Q: What does HSE06 on r²SCAN geometries give for a Ga atom (neighbours O at 1.82, 1.83, 1.87 and 1.97 Å; nearest metal Ga at 2.98 Å; 4.3 Å from the defect) at an O vacancy (charge +1; the missing O was bonded to 1 In and 3 Zn; nearest metals In at 1.9 Å, Zn at 2.3 Å, Zn at 2.3 Å, Zn at 2.5 Å and Ga at 3.8 Å) in underdense amorphous InGaZnO4 of density 5.24 g/cm³ (remark: a learned potential made the glass; this form is never the stable one in HSE06)?
A: The s-orbital spin population in the atom's PAW sphere is 0.003 electrons, the l = 1 projected spin population in the atom's PAW augmentation sphere is 0.001 electrons and the d-orbital spin population in the atom's PAW sphere is 0.001 electrons.

Task: estimate the HSE06 on r²SCAN geometries result for a Ga atom (neighbours O at 1.82, 1.88, 1.88 and 1.88 Å; nearest metal Ga at 3.02 Å; 4.72 Å from the defect) at an O vacancy holding one H (charge 0; as H on metal; the missing O was bonded to 1 In and 2 Ga; nearest metals Ga at 1.9 Å, In at 2.1 Å, Ga at 2.1 Å, Ga at 3.1 Å and Ga at 3.6 Å) in In-Ga-O in the amorphous phase (In:Ga at. ratio 1:5) (remark: a learned potential made the glass; this form is never the stable one in HSE06).
Answer: s-orbital spin population in the atom's PAW sphere 0.006 electrons, l = 1 projected spin population in the atom's PAW augmentation sphere 0.006 electrons and d-orbital spin population in the atom's PAW sphere 0.002 electrons

Task: estimate the HSE06 on r²SCAN geometries result for an O atom (neighbours Ga at 1.84 Å (which has 3 O), Ga at 1.84 Å (4 O), Zn at 1.98 Å (4 O); 2.98 Å from the defect) at an O vacancy (charge +1; the missing O was bonded to 1 Ga and 2 Zn; nearest metals Ga at 1.7 Å, Zn at 2.0 Å, Zn at 2.1 Å, Zn at 2.9 Å and Zn at 3.8 Å) in Ga-Zn-O in the amorphous phase (Ga:Zn at. ratio 1:1) (remark: a learned potential made the glass; this form is never the stable one in HSE06).
Answer: s-orbital spin population in the atom's PAW sphere 0.006 electrons and l = 1 projected spin population in the atom's PAW augmentation sphere 0.052 electrons